HSE06 on r²SCAN geometries run on amorphous InGaZnO_x (In/Ga/Zn molar ratio 5/1/6), O atom (bonded to 1 In and 2 Zn; 2.74 Å from the defect) at an O vacancy holding one H (charge -1; as H on metal; the missing O was bonded to 4 In; nearest metals In at 1.5 Å, In at 2.1 Å, In at 2.2 Å, In at 2.5 Å and Zn at 3.7 Å) (remark: such values missed their lab check; a learned potential made the glass; it may ionize in a larger cell; metals trap two of the electrons, and in HSE06 such forms are almost never as stable as charge +1) finished: ¹⁷O quadrupolar coupling constant C_Q = -6.42 MHz